Relaxed structures from a DFT study of CC(CF3)O adsorbed on Rh(100)

They can include metastable forms and reference structures, such as a clean host or a free molecule. Learned potentials proposed many of the starting structures, and made any amorphous part.

A slab (C3F3ORh80), relaxed in rev-vdW-DF2 with the first 48 atoms held:
87
Lattice="10.7803 0 0 0 10.7803 0 0 0 25" pbc="T T F"
Rh 0 0 6
Rh 2.695 0 6
Rh 5.39 0 6
Rh 8.085 0 6
Rh 0 2.695 6
Rh 2.695 2.695 6
Rh 5.39 2.695 6
Rh 8.085 2.695 6
Rh 0 5.39 6
Rh 2.695 5.39 6
Rh 5.39 5.39 6
Rh 8.085 5.39 6
Rh 0 8.085 6
Rh 2.695 8.085 6
Rh 5.39 8.085 6
Rh 8.085 8.085 6
Rh 1.347 1.347 7.906
Rh 4.043 1.347 7.906
Rh 6.738 1.347 7.906
Rh 9.433 1.347 7.906
Rh 1.347 4.043 7.906
Rh 4.043 4.043 7.906
Rh 6.738 4.043 7.906
Rh 9.433 4.043 7.906
Rh 1.347 6.738 7.906
Rh 4.043 6.738 7.906
Rh 6.738 6.738 7.906
Rh 9.433 6.738 7.906
Rh 1.347 9.433 7.906
Rh 4.043 9.433 7.906
Rh 6.738 9.433 7.906
Rh 9.433 9.433 7.906
Rh 0 0 9.811
Rh 2.695 0 9.811
Rh 5.39 0 9.811
Rh 8.085 0 9.811
Rh 0 2.695 9.811
Rh 2.695 2.695 9.811
Rh 5.39 2.695 9.811
Rh 8.085 2.695 9.811
Rh 0 5.39 9.811
Rh 2.695 5.39 9.811
Rh 5.39 5.39 9.811
Rh 8.085 5.39 9.811
Rh 0 8.085 9.811
Rh 2.695 8.085 9.811
Rh 5.39 8.085 9.811
Rh 8.085 8.085 9.811
Rh 6.725 1.342 11.728
Rh 9.423 1.348 11.729
Rh 1.343 1.35 11.728
Rh 4.044 4.038 11.736
Rh 6.736 4.035 11.729
Rh 9.431 4.044 11.722
Rh 1.348 4.055 11.73
Rh 4.057 6.73 11.727
Rh 6.753 6.721 11.707
Rh 9.438 6.739 11.73
Rh 1.361 6.752 11.743
Rh 1.334 9.44 11.737
Rh 4.035 9.437 11.708
Rh 6.739 9.425 11.728
Rh 9.428 9.433 11.74
Rh 4.024 1.337 11.75
Rh 10.75 0.016 13.547
Rh 5.402 5.38 13.547
Rh 8.061 0.003 13.551
Rh 2.686 2.726 13.551
Rh 5.394 2.683 13.554
Rh 8.078 2.691 13.552
Rh 10.77 2.708 13.55
Rh 0.002 5.396 13.554
Rh 2.697 5.399 13.556
Rh 8.087 5.387 13.551
Rh 5.423 8.049 13.627
Rh -0.001 8.084 13.556
Rh 2.7 8.105 13.646
Rh 8.085 8.072 13.551
Rh 5.349 10.749 13.645
Rh 2.634 0.103 13.672
C 4.205 9.314 14.537
C 3.209 9.255 15.58
O 2.399 10.278 15.671
F 4.087 7.279 16.602
C 3.246 8.32 16.791
F 2.02 7.828 17.07
F 3.674 9.003 17.878

A slab (C3F3ORh80), relaxed in rev-vdW-DF2 with the first 48 atoms held:
87
Lattice="10.7803 0 0 0 10.7803 0 0 0 25" pbc="T T F"
Rh 0 0 6
Rh 2.695 0 6
Rh 5.39 0 6
Rh 8.085 0 6
Rh 0 2.695 6
Rh 2.695 2.695 6
Rh 5.39 2.695 6
Rh 8.085 2.695 6
Rh 0 5.39 6
Rh 2.695 5.39 6
Rh 5.39 5.39 6
Rh 8.085 5.39 6
Rh 0 8.085 6
Rh 2.695 8.085 6
Rh 5.39 8.085 6
Rh 8.085 8.085 6
Rh 1.347 1.347 7.906
Rh 4.043 1.347 7.906
Rh 6.738 1.347 7.906
Rh 9.433 1.347 7.906
Rh 1.347 4.043 7.906
Rh 4.043 4.043 7.906
Rh 6.738 4.043 7.906
Rh 9.433 4.043 7.906
Rh 1.347 6.738 7.906
Rh 4.043 6.738 7.906
Rh 6.738 6.738 7.906
Rh 9.433 6.738 7.906
Rh 1.347 9.433 7.906
Rh 4.043 9.433 7.906
Rh 6.738 9.433 7.906
Rh 9.433 9.433 7.906
Rh 0 0 9.811
Rh 2.695 0 9.811
Rh 5.39 0 9.811
Rh 8.085 0 9.811
Rh 0 2.695 9.811
Rh 2.695 2.695 9.811
Rh 5.39 2.695 9.811
Rh 8.085 2.695 9.811
Rh 0 5.39 9.811
Rh 2.695 5.39 9.811
Rh 5.39 5.39 9.811
Rh 8.085 5.39 9.811
Rh 0 8.085 9.811
Rh 2.695 8.085 9.811
Rh 5.39 8.085 9.811
Rh 8.085 8.085 9.811
Rh 1.354 1.341 11.72
Rh 4.045 1.349 11.736
Rh 6.738 1.349 11.729
Rh 9.435 1.343 11.731
Rh 1.352 4.04 11.731
Rh 4.042 4.043 11.744
Rh 6.733 4.046 11.73
Rh 9.437 4.038 11.699
Rh 1.346 6.737 11.729
Rh 4.041 6.736 11.735
Rh 6.731 6.745 11.721
Rh 9.429 6.742 11.73
Rh 1.346 9.43 11.736
Rh 4.043 9.433 11.727
Rh 6.739 9.434 11.735
Rh 9.432 9.433 11.744
Rh 0.006 0.005 13.552
Rh 2.694 0.001 13.554
Rh 5.392 0.002 13.555
Rh 8.081 0.009 13.554
Rh 2.691 2.689 13.551
Rh 5.398 2.692 13.554
Rh 8.097 2.707 13.619
Rh 10.773 2.702 13.612
Rh 2.686 5.394 13.553
Rh 5.396 5.397 13.552
Rh 8.099 5.377 13.605
Rh 10.768 5.379 13.618
Rh 0.003 8.078 13.554
Rh 2.693 8.083 13.555
Rh 5.391 8.084 13.554
Rh 8.079 8.079 13.553
C 9.416 4.061 14.551
C 9.586 3.902 16.014
O 10.379 3.109 16.501
F 7.395 4.578 16.729
F 8.969 6.104 16.744
C 8.718 4.786 16.96
F 8.966 4.517 18.245

A slab (C3F3ORh80), relaxed in rev-vdW-DF2 with the first 48 atoms held:
87
Lattice="10.7803 0 0 0 10.7803 0 0 0 25" pbc="T T F"
Rh 0 0 6
Rh 2.695 0 6
Rh 5.39 0 6
Rh 8.085 0 6
Rh 0 2.695 6
Rh 2.695 2.695 6
Rh 5.39 2.695 6
Rh 8.085 2.695 6
Rh 0 5.39 6
Rh 2.695 5.39 6
Rh 5.39 5.39 6
Rh 8.085 5.39 6
Rh 0 8.085 6
Rh 2.695 8.085 6
Rh 5.39 8.085 6
Rh 8.085 8.085 6
Rh 1.347 1.347 7.906
Rh 4.043 1.347 7.906
Rh 6.738 1.347 7.906
Rh 9.433 1.347 7.906
Rh 1.347 4.043 7.906
Rh 4.043 4.043 7.906
Rh 6.738 4.043 7.906
Rh 9.433 4.043 7.906
Rh 1.347 6.738 7.906
Rh 4.043 6.738 7.906
Rh 6.738 6.738 7.906
Rh 9.433 6.738 7.906
Rh 1.347 9.433 7.906
Rh 4.043 9.433 7.906
Rh 6.738 9.433 7.906
Rh 9.433 9.433 7.906
Rh 0 0 9.811
Rh 2.695 0 9.811
Rh 5.39 0 9.811
Rh 8.085 0 9.811
Rh 0 2.695 9.811
Rh 2.695 2.695 9.811
Rh 5.39 2.695 9.811
Rh 8.085 2.695 9.811
Rh 0 5.39 9.811
Rh 2.695 5.39 9.811
Rh 5.39 5.39 9.811
Rh 8.085 5.39 9.811
Rh 0 8.085 9.811
Rh 2.695 8.085 9.811
Rh 5.39 8.085 9.811
Rh 8.085 8.085 9.811
Rh 1.348 1.347 11.726
Rh 4.046 1.349 11.732
Rh 9.439 1.344 11.735
Rh 6.741 1.35 11.728
Rh 1.351 4.036 11.735
Rh 4.041 4.044 11.74
Rh 6.734 4.05 11.729
Rh 9.443 4.032 11.708
Rh 1.345 6.734 11.728
Rh 4.041 6.737 11.733
Rh 6.729 6.746 11.717
Rh 9.426 6.742 11.729
Rh 1.347 9.43 11.732
Rh 4.043 9.432 11.725
Rh 6.738 9.434 11.733
Rh 9.432 9.434 11.741
Rh 2.704 2.69 13.548
Rh 0.003 8.075 13.55
Rh 0.005 10.771 13.548
Rh 5.393 0.002 13.553
Rh 8.08 0.008 13.552
Rh 5.399 2.692 13.55
Rh 8.086 2.705 13.613
Rh 2.687 5.395 13.552
Rh 5.392 5.398 13.553
Rh 8.081 5.393 13.616
Rh 10.769 5.388 13.614
Rh 2.693 8.082 13.553
Rh 5.389 8.086 13.554
Rh 8.078 8.083 13.552
Rh 2.698 10.777 13.553
Rh 0.038 2.659 13.684
C 9.386 4.09 14.504
C 9.725 3.699 15.858
O 10.62 2.833 16.007
F 8.867 5.614 16.987
C 9.005 4.273 17.096
F 7.765 3.733 17.191
F 9.674 4.002 18.224

A slab (C3F3ORh80), relaxed in rev-vdW-DF2 with the first 48 atoms held:
87
Lattice="10.7803 0 0 0 10.7803 0 0 0 25" pbc="T T F"
Rh 0 0 6
Rh 2.695 0 6
Rh 5.39 0 6
Rh 8.085 0 6
Rh 0 2.695 6
Rh 2.695 2.695 6
Rh 5.39 2.695 6
Rh 8.085 2.695 6
Rh 0 5.39 6
Rh 2.695 5.39 6
Rh 5.39 5.39 6
Rh 8.085 5.39 6
Rh 0 8.085 6
Rh 2.695 8.085 6
Rh 5.39 8.085 6
Rh 8.085 8.085 6
Rh 1.347 1.347 7.906
Rh 4.043 1.347 7.906
Rh 6.738 1.347 7.906
Rh 9.433 1.347 7.906
Rh 1.347 4.043 7.906
Rh 4.043 4.043 7.906
Rh 6.738 4.043 7.906
Rh 9.433 4.043 7.906
Rh 1.347 6.738 7.906
Rh 4.043 6.738 7.906
Rh 6.738 6.738 7.906
Rh 9.433 6.738 7.906
Rh 1.347 9.433 7.906
Rh 4.043 9.433 7.906
Rh 6.738 9.433 7.906
Rh 9.433 9.433 7.906
Rh 0 0 9.811
Rh 2.695 0 9.811
Rh 5.39 0 9.811
Rh 8.085 0 9.811
Rh 0 2.695 9.811
Rh 2.695 2.695 9.811
Rh 5.39 2.695 9.811
Rh 8.085 2.695 9.811
Rh 0 5.39 9.811
Rh 2.695 5.39 9.811
Rh 5.39 5.39 9.811
Rh 8.085 5.39 9.811
Rh 0 8.085 9.811
Rh 2.695 8.085 9.811
Rh 5.39 8.085 9.811
Rh 8.085 8.085 9.811
Rh 1.35 1.346 11.735
Rh 4.043 1.346 11.729
Rh 6.74 1.352 11.731
Rh 9.439 1.354 11.72
Rh 1.347 4.043 11.727
Rh 4.044 4.041 11.735
Rh 6.737 4.042 11.743
Rh 9.431 4.045 11.736
Rh 1.346 6.739 11.736
Rh 4.036 6.731 11.721
Rh 6.734 6.733 11.73
Rh 9.431 6.738 11.729
Rh 1.347 9.432 11.743
Rh 4.039 9.429 11.73
Rh 6.742 9.437 11.699
Rh 9.437 9.435 11.731
Rh 2.703 0.003 13.554
Rh 10.776 0.006 13.551
Rh 2.697 2.693 13.554
Rh 5.386 2.686 13.553
Rh 8.091 2.691 13.551
Rh 10.779 2.694 13.554
Rh 2.696 5.391 13.554
Rh 5.383 5.395 13.552
Rh 8.088 5.399 13.554
Rh 10.779 5.392 13.554
Rh 2.701 8.079 13.553
Rh 5.403 8.101 13.607
Rh 8.072 8.097 13.619
Rh 10.772 8.081 13.554
Rh 5.402 10.77 13.618
Rh 8.079 10.773 13.611
C 6.72 9.419 14.551
C 6.868 9.597 16.014
O 7.693 10.354 16.507
F 5.937 7.475 16.672
F 4.632 9.234 16.789
C 5.911 8.805 16.955
F 6.244 8.964 18.239

A slab (C3F3ORh80), relaxed in rev-vdW-DF2 with the first 48 atoms held:
87
Lattice="10.7803 0 0 0 10.7803 0 0 0 25" pbc="T T F"
Rh 0 0 6
Rh 2.695 0 6
Rh 5.39 0 6
Rh 8.085 0 6
Rh 0 2.695 6
Rh 2.695 2.695 6
Rh 5.39 2.695 6
Rh 8.085 2.695 6
Rh 0 5.39 6
Rh 2.695 5.39 6
Rh 5.39 5.39 6
Rh 8.085 5.39 6
Rh 0 8.085 6
Rh 2.695 8.085 6
Rh 5.39 8.085 6
Rh 8.085 8.085 6
Rh 1.347 1.347 7.906
Rh 4.043 1.347 7.906
Rh 6.738 1.347 7.906
Rh 9.433 1.347 7.906
Rh 1.347 4.043 7.906
Rh 4.043 4.043 7.906
Rh 6.738 4.043 7.906
Rh 9.433 4.043 7.906
Rh 1.347 6.738 7.906
Rh 4.043 6.738 7.906
Rh 6.738 6.738 7.906
Rh 9.433 6.738 7.906
Rh 1.347 9.433 7.906
Rh 4.043 9.433 7.906
Rh 6.738 9.433 7.906
Rh 9.433 9.433 7.906
Rh 0 0 9.811
Rh 2.695 0 9.811
Rh 5.39 0 9.811
Rh 8.085 0 9.811
Rh 0 2.695 9.811
Rh 2.695 2.695 9.811
Rh 5.39 2.695 9.811
Rh 8.085 2.695 9.811
Rh 0 5.39 9.811
Rh 2.695 5.39 9.811
Rh 5.39 5.39 9.811
Rh 8.085 5.39 9.811
Rh 0 8.085 9.811
Rh 2.695 8.085 9.811
Rh 5.39 8.085 9.811
Rh 8.085 8.085 9.811
Rh 6.737 1.346 11.729
Rh 9.43 1.346 11.735
Rh 1.341 1.354 11.72
Rh 4.04 1.352 11.731
Rh 1.349 4.045 11.735
Rh 4.043 4.042 11.744
Rh 6.736 4.041 11.735
Rh 9.433 4.043 11.727
Rh 1.349 6.738 11.729
Rh 4.046 6.733 11.73
Rh 6.745 6.731 11.721
Rh 9.434 6.739 11.735
Rh 1.343 9.435 11.731
Rh 4.038 9.437 11.699
Rh 6.742 9.429 11.73
Rh 9.433 9.432 11.744
Rh 0.005 0.006 13.551
Rh 8.078 0.003 13.554
Rh 0.001 2.694 13.554
Rh 2.689 2.691 13.551
Rh 5.394 2.686 13.553
Rh 8.083 2.693 13.555
Rh 0.002 5.392 13.554
Rh 2.692 5.398 13.554
Rh 5.397 5.396 13.552
Rh 8.084 5.391 13.554
Rh 0.009 8.081 13.553
Rh 2.707 8.097 13.618
Rh 5.376 8.099 13.605
Rh 8.079 8.079 13.553
Rh 2.702 10.773 13.612
Rh 5.379 10.768 13.619
C 4.06 9.415 14.551
C 3.895 9.579 16.013
O 3.098 10.37 16.5
F 4.57 7.388 16.728
F 6.095 8.963 16.748
C 4.777 8.71 16.961
F 4.505 8.957 18.245
